Computed values

## 1T-MnTe2 (P-3m1)
r²SCAN+rVV10 results
theoretical band gap E$_{g}$: 0.00 eV